Simulation summary

| Formula | Space group | System | Theory | Result |
|---|---|---|---|---|
| ordered In₀.₅GaAl₀.₅Se₃ | R3 | +2.4% equibiaxial strain in (0001), other strain components zero | DFT-PBEsol | nearest-neighbor distance averaged over all atoms 2.599 angstrom; minimum distance from Se to its nearest neighbors 2.577 angstrom; maximum first-shell bond length around selenium 2.827 angstrom |
| VSi₂ | I4/mmm | at the lattice parameters of WSi₂ | DFT-PBE | nearest-neighbor distance averaged over all atoms 2.603 angstrom; average distance from the V site to its 10 nearest neighbors 2.630 angstrom |
| InS | Pnnm | +3.6% equibiaxial strain in (100), other strain components zero | DFT-PBE | nearest-neighbor distance averaged over all atoms 2.569 angstrom; minimum distance from S to its nearest neighbors 2.569 angstrom; maximum first-shell bond length around sulfur 2.598 angstrom |
| ordered LiTa₀.₅Nb₀.₅O₃ | C2 | uniaxial strain ∥ [010]: +1%, transverse dimensions constant | DFT-PBE | nearest-neighbor distance averaged over all atoms 1.982 angstrom; minimum distance from Nb to its nearest neighbors 1.957 angstrom; maximum first-shell bond length around niobium 2.078 angstrom |